{"compound": "SnGe7", "space_group": "P-43m", "method": "GGA-PBEsol", "enthalpy of formation [eV/atom]": 0.03}